DFT results

tetragonal GaCoNiO₄ in #91
functional: r2SCAN+U
formation energy per atom: -1.60 eV atom⁻¹

Ba2Ir4GaGe4 in Cmcm
functional: r2SCAN meta-GGA
formation energy per atom: -0.66 eV atom⁻¹

tetragonal ordered Ba₀.₂Ca₀.₈Pd in #123
functional: r2SCAN meta-GGA
formation energy per atom: -0.61 eV atom⁻¹

Mg3ZrAg2 in P4/mmm
functional: r2SCAN meta-GGA
formation energy per atom: -0.12 eV atom⁻¹

monoclinic InRb₃Se₃ in #12
functional: r2SCAN+rVV10
formation energy per atom: -1.25 eV atom⁻¹

orthorhombic BiCs₅O₄F₂ in #38
functional: r2SCAN+rVV10
formation energy per atom: -1.91 eV atom⁻¹

hexagonal Ir₂Rb₃H₉ in #194
functional: r2SCAN meta-GGA
formation energy per atom: -0.39 eV atom⁻¹

La4Sb2AsTe in P2/m
functional: r2SCAN+rVV10
formation energy per atom: -1.70 eV atom⁻¹

rhombohedral Rb₃B₁₂H₁₂At in #166
functional: r2SCAN meta-GGA
formation energy per atom: -0.49 eV atom⁻¹

orthorhombic RaH₄P₂O₄ in #68
functional: r2SCAN+rVV10
formation energy per atom: -1.62 eV atom⁻¹

orthorhombic Bi₂Ir₂Zr₅ in #64
functional: r2SCAN meta-GGA
formation energy per atom: -0.70 eV atom⁻¹

C7H11ClCuN2O in P-1
functional: r2SCAN+rVV10
formation energy per atom: -0.20 eV atom⁻¹